Calculated properties

DFT-PBE gives a Pb dopant on a Sb site (Pb_Sb) in orthorhombic La1 Sb1 Te1 (Cmme) (at a (110) biaxial strain of +0.8% (ordered structure's axes), site fraction 1/8) (remark: doubtful) a density of states within about 0.4 eV of the Fermi energy of 0.264 states/eV per atom.

DFT-PBE predicts that rhombohedral ordered Sn0.5Ge0.25Si0.25 (R3m) has a density of states within about 0.4 eV of the Fermi energy of 0.204 states/eV per atom.

DFT (LDA) predicts that an I dopant on a Te site (I_Te) (site 3 of 5) in trigonal Ge2 In1 Sb1 Te5 (P3m1) (1 in every 20 substituted) has a density of states within about 0.4 eV of the Fermi energy of 0.318 states/eV per atom.

RPBE gives Sb substituting for Bi (site 3 of 4) in Bi2Te (P-3m1) (1 in 24) (remark: doubtful) a density of states within about 0.4 eV of the Fermi energy of 0.523 states/eV per atom.

DFT-r2SCAN gives a Ga dopant on an Ag site (Ga_Ag) (9-fold site) in trigonal Ag1 Mg1 Y1 (P31m) (1 in every 9 substituted) a density of states within about 0.4 eV of the Fermi energy of 0.755 states/eV per atom.

PBE+D3 predicts that a neutral Li monovacancy (V_Li) in cubic Bi1 Hg2 Li1 (Fm-3m) (32 atoms per supercell) has a density of states within about 0.4 eV of the Fermi energy of 0.326 states/eV per atom.

DFT-r2SCAN gives Ti substituting for Hf (site 3 of 5) in Hf5VC2N4 (Cm) (1 in 15) a density of states within about 0.4 eV of the Fermi energy of 0.237 states/eV per atom, a degree of spin polarisation around E_F of -10.86 %, a net spin magnetic moment per cell of 3.345 Bohr magnetons and a largest on-site spin moment of 1.474 Bohr magnetons.

DFT-PBEsol gives a Sb dopant on a W site (Sb_W) in orthorhombic ordered W0.5Mo0.5N (Pmm2) (x_Sb = 12.5%) a density of states within about 0.4 eV of the Fermi energy of 0.472 states/eV per atom.

rVV10 predicts that P substituting for Te in SnSiTe (P4/nmm) (1 in 8) has a density of states within about 0.4 eV of the Fermi energy of 0.476 states/eV per atom.

DFT (LDA) gives a Pb dopant on an Al site (Pb_Al) (site 1 of 5) in trigonal ordered W0.5Mo0.5Al5 (P312) (x_Pb = 10%) a density of states within about 0.4 eV of the Fermi energy of 0.267 states/eV per atom.

DFT (LDA) predicts that a Ga dopant on a Ni site (Ga_Ni) in tetragonal Cu6 Ni1 Pt1 (P4/mmm) (1 in every 4 substituted) has a density of states within about 0.4 eV of the Fermi energy of 0.385 states/eV per atom.

PBE+D3(BJ) predicts that orthorhombic Mo1 Re1 S8 Ti1 W1 (Pmm2) has a density of states within about 0.4 eV of the Fermi energy of 0.185 states/eV per atom and an energy of mixing ΔE_mix (reference states: W2MoReS8 and Ti2MoReS8, both in space group Pmm2) of -64.11 meV/atom.

DFT-PBE predicts that a neutral N interstitial in HfZrH4 (C2/m) (24-atom cell) has a density of states within about 0.4 eV of the Fermi energy of 0.281 states/eV per atom.

RPBE+D3 predicts that a neutral P self-interstitial (P_i) in rhombohedral SnP3 (tin triphosphide) (R-3m) (32 atoms per supercell) has a density of states within about 0.4 eV of the Fermi energy of 0.254 states/eV per atom.

PBE+D3(BJ) predicts that a Cl dopant on a S site (Cl_S) (site 4 of 5) in monoclinic S5 Sn2 Te3 Ti2 (Pm) (x_Cl = 20%) has a density of states within about 0.4 eV of the Fermi energy of 0.355 states/eV per atom.

DFT-PBEsol predicts that rhombohedral As3 Bi1 Mg6 (R-3m) has a density of states within about 0.4 eV of the Fermi energy of 0.171 states/eV per atom.

rev-vdW-DF2 predicts that trigonal S2 Se1 Te1 Ti2 (P3m1) has a density of states within about 0.4 eV of the Fermi energy of 0.613 states/eV per atom.

DFT-PBEsol gives Ga substituting for Si (10-fold site) in Zr2TiNiSi4 (Pm) (25% Ga) a density of states within about 0.4 eV of the Fermi energy of 0.548 states/eV per atom.

DFT-PBEsol predicts that trigonal In1 S2 Ta1 (P3m1) has a density of states within about 0.4 eV of the Fermi energy of 0.344 states/eV per atom.

rSCAN predicts that neutral O in an interstitial position (O_i) in trigonal Co2 Ni1 Si6 (P-3m1) (36 atoms per supercell) has a density of states within about 0.4 eV of the Fermi energy of 0.226 states/eV per atom.

PBE+D3(BJ) predicts that monoclinic Ga1 Sb1 Se2 Te1 (Pm) has a density of states within about 0.4 eV of the Fermi energy of 0.300 states/eV per atom.

DFT-r2SCAN gives monoclinic ordered TiSi0.5Ge0.5 (C2/m) a density of states within about 0.4 eV of the Fermi energy of 0.568 states/eV per atom.

RPBE predicts that tetragonal N5 Nb4 (I4/m) has a density of states within about 0.4 eV of the Fermi energy of 0.234 states/eV per atom.

DFT (LDA) predicts that monoclinic Pb1 Si1 Sn2 (P2_1/m) has a density of states within about 0.4 eV of the Fermi energy of 0.137 states/eV per atom.